Computed values

crystal  space group  system  functional  remark  result
chalcopyrite CuAlS2  I-42d, No. 122  Gd-on-Cu substitution (Gd_Cu)  r²SCAN with HSE06 band edges  4f levels left out  transition level below conduction band (-1/-2) 0.01 eV
ordered Hf0.75Zr0.25O2  I-42m, No. 121  Co-on-Hf substitution (Co_Hf), Wyckoff position 4d (0, 0.5, 0.25)  r²SCAN with HSE06 band edges  further charges may be stable  transition level below conduction band (-2/-3) 0.73 eV